When Ni3Zn5 (I4/mmm) is calculated with r2SCAN, the permittivity at 633 nm (ε1) is -7.1 and the permittivity at 633 nm (ε2) is 11.

When Hf4CuC3 (P63/mmc) is calculated with r2SCAN, the permittivity at 633 nm (ε1) is 2.1 and the permittivity at 633 nm (ε2) is 17.

We ran r2SCAN on cubic Zn3BaAs3 (#223) and found that its permittivity at 633 nm (ε1) is 8.1 and its permittivity at 633 nm (ε2) is 2.8.

We ran r2SCAN on orthorhombic InPd3Mg2La3 (#38) and found that its permittivity at 633 nm (ε1) is -7.0 and its permittivity at 633 nm (ε2) is 16.

When trigonal ZrCl (#164) is calculated with r2SCAN+rVV10, the permittivity at 633 nm (ε1) is 8.0 and the permittivity at 633 nm (ε2) is 14.

We ran r2SCAN on epsilon-Fe2N (#162) and found that its permittivity at 633 nm (ε1) is 1.5 and its permittivity at 633 nm (ε2) is 18.

We ran r2SCAN on Fe2MnGa (F-43m) and found that its permittivity at 633 nm (ε1) is 1.5 and its permittivity at 633 nm (ε2) is 15.

When rhombohedral Rh4AsP (#166) is calculated with r2SCAN, the permittivity at 633 nm (ε1) is 1.4 and the permittivity at 633 nm (ε2) is 16.

When TaNbRuPt (Pmmm) is calculated with r2SCAN, the permittivity at 633 nm (ε1) is 8.4 and the permittivity at 633 nm (ε2) is 26.

When monoclinic Ga5Cu2Mg5 (#12) is calculated with r2SCAN, the permittivity at 633 nm (ε1) is -17 and the permittivity at 633 nm (ε2) is 23.

When rhombohedral AgLaO3 (#167) is calculated with r2SCAN, the permittivity at 633 nm (ε1) is -0.90 and the permittivity at 633 nm (ε2) is 3.5.

When monoclinic La4SbAsTe2 (#10) is calculated with r2SCAN+rVV10, the permittivity at 633 nm (ε1) is 8.4 and the permittivity at 633 nm (ε2) is 3.5.

We ran r2SCAN on tetragonal Ta5P4 (#87) and found that its permittivity at 633 nm (ε1) is 2.9 and its permittivity at 633 nm (ε2) is 18.

When cubic BiPd2Ca (#225) is calculated with r2SCAN, the permittivity at 633 nm (ε1) is 15 and the permittivity at 633 nm (ε2) is 22.

We ran r2SCAN on filled β-Mn-type Rh2Mo3N and found that its permittivity at 633 nm (ε1) is -4.9 and its permittivity at 633 nm (ε2) is 48.

We ran r2SCAN on hexagonal V4GeC2As (#187) and found that its permittivity at 633 nm (ε1) is -1.4 and its permittivity at 633 nm (ε2) is 17.